Simulation summary

crystal	symmetry	case	theory	remark	E_f [eV]
monoclinic HfVS2Se2	Cm	neutral hafnium interstitial, 36-atom supercell, elemental reference states	r2SCAN+D3(BJ)	-	-4.03
monoclinic Ca2MnWO6	P21/c	neutral oxygen interstitial, 40-atom supercell, elemental reference states	BEEF-vdW	not the ground state; doubtful: it includes the strain energy of another functional's geometry	0.33
trigonal Zr2TiS2Se4	P3m1	neutral zirconium-on-selenium antisite (site 2 of 4), 36-atom supercell, elemental reference states	r2SCAN+D3(BJ)	doubtful: a label or description may not fit the structure that was computed	2.42
monoclinic CsSnSb	C2/m	neutral antimony vacancy, 36-atom supercell, elemental reference states	LDA	doubtful: it includes the strain energy of another functional's geometry	0.89